Simulation summary

1. KScPuBr6 [P-31c]: r2SCAN+U formation energy per atom -1.96 eV atom⁻¹
2. alumina [#148]: r²SCAN calculated band-gap energy 6.88 eV [measured: Al2O3 (phase not stated): band gap 8.86 eV]
3. Y<sub>3</sub>Mg<sub>3</sub>RhIrCu [#174]: r²SCAN real dielectric function ε<sub>1</sub>(633 nm) -4.5, imaginary dielectric function ε<sub>2</sub>(633 nm) 19
4. C<sub>12</sub>H<sub>10</sub>FN<sub>3</sub>O [#4]: r2SCAN+rVV10 shifted to the HSE06 gap long-wavelength refractive index 1.91, optical permittivity ε<sub>opt</sub> 3.66, refractive index at 589 nm 2.08, zero-frequency electronic birefringence Δn(0) 0.242, 589 nm birefringence 0.383, Abbe's number 5.0
5. C<sub>4</sub>H<sub>12</sub>AlF<sub>5</sub>N<sub>10</sub> [#43]: r2SCAN+rVV10 mean Bader basin volume V<sub>Bader</sub> of Al 3.0 Å³, mean Bader basin volume V<sub>Bader</sub> of C 4.6 Å³, mean Bader basin volume V<sub>Bader</sub> of N 15.0 Å³, mean Bader basin volume V<sub>Bader</sub> of H 2.5 Å³, mean Bader basin volume V<sub>Bader</sub> of F 14.6 Å³
6. VCoRuZn [F-43m]: r²SCAN lightness in the CIE L*a*b* color space 84, redness (a*) 1, CIELAB b* -3, colour coordinate C* (CIELAB) 3
7. K3SbS3 [P213]: r2SCAN+rVV10 Bader partial charge averaged over K sites 0.81 e, Bader partial charge averaged over Sb sites 1.05 e, Bader partial charge averaged over S sites -1.16 e
8. Sc<sub>5</sub>Cu<sub>2</sub>Te [#140]: r²SCAN formation energy per atom -0.49 eV atom⁻¹
9. Zr<sub>2</sub>CoPTe [#194]: r²SCAN Im ε<sub>inter</sub> at ħω = 0.5 eV 11, Im ε<sub>inter</sub> at ħω = 0.75 eV 5.2, Im ε<sub>inter</sub> at ħω = 1 eV 4.4, Im ε<sub>inter</sub> at ħω = 1.25 eV 15, Im ε<sub>inter</sub> at ħω = 1.5 eV 18, Im ε<sub>inter</sub> at ħω = 2 eV 14
10. Pd3BiP [Pnma]: r²SCAN Pd 4d PDOS at E<sub>F</sub> (states/eV/Pd atom) 0.30, Bi 6s PDOS at E<sub>F</sub> (states/eV/Bi atom) 0.041, Bi 6p PDOS at E<sub>F</sub> (states/eV/Bi atom) 0.48, P 3p PDOS at E<sub>F</sub> (states/eV/P atom) 0.59
11. InNb<sub>3</sub>(PO<sub>4</sub>)<sub>6</sub> [#146]: r²SCAN number of electrons in occupied 5s states per In atom 0.5, centroid of the occupied In 5s PDOS (E<sub>VBM</sub> = 0) -6.49 eV, number of electrons in occupied 5p states per In atom 0.7, centroid of the occupied In 5p PDOS (E<sub>VBM</sub> = 0) -4.52 eV, number of electrons in occupied 4d states per Nb atom 2.5, centroid of the occupied Nb 4d PDOS (E<sub>VBM</sub> = 0) -4.53 eV
12. LiTl2SnI5 [Cmc21]: r2SCAN+rVV10 number of electrons in occupied 6s states per Tl atom 2.0, centroid of the occupied Tl 6s PDOS (E<sub>VBM</sub> = 0) -4.29 eV, number of electrons in occupied 6p states per Tl atom 0.9, number of electrons in occupied 5s states per Sn atom 2.0, centroid of the occupied Sn 5s PDOS (E<sub>VBM</sub> = 0) -5.39 eV, number of electrons in occupied 5p states per Sn atom 1.7
13. Pd<sub>2</sub>PtAu [#166]: r²SCAN DOS at E<sub>F</sub> 1.12 per eV per atom
14. Mg<sub>3</sub>IrGa<sub>3</sub> [#12]: r²SCAN unscreened Drude plasma frequency ħω_p 4.96 eV, smallest principal value of unscreened ħω_p 3.25 eV, position of the lowest plasmon resonance 14.51 eV, LSPR quality factor −ε′/ε″ (λ = 633 nm) 0.55, fraction of incident sunlight absorbed by an opaque specimen 32 %, visible light transmittance of a 10 nm film 26 %
15. Ca<sub>3</sub>CoRhO<sub>6</sub> [#15]: HSE calculated direct gap E<sub>g</sub>^dir 1.53 eV
16. beta-silver carbonate: r2SCAN shifted to the HSE06 gap calculated absorption onset energy minus bandgap 0.59 eV, photon energy at which the direct absorption coefficient reaches 10 μm⁻¹ 4.31 eV, coefficient of direct absorption for 589 nm light 0.00 per μm, ideal solar conversion efficiency of a 0.5 micron thick PV cell without phonon-assisted absorption 5.0 %